Calculated properties

With LAK on r2SCAN geometries, we obtain for an O atom (bonded to 1 In and 2 Ga; 3.42 Å from the defect) at an O vacancy holding one H (charge -1; as H on metal; the missing O was bonded to 1 Ga and 2 Zn; nearest metals Ga at 1.8 Å, Zn at 2.1 Å, Zn at 2.6 Å, In at 2.9 Å and Ga at 3.1 Å) in underdense amorphous InGaZnO4 of density 5.53 g/cm³ (remark: such values missed their lab check; a learned potential made the glass; the structure isn't a minimum in HSE06; it may ionize in a larger cell; metals trap two of the electrons, and in HSE06 such forms are almost never as stable as charge +1; includes a lasting rearrangement of the glass) a ¹⁷O quadrupole coupling constant (C_Q) of 3.94 MHz.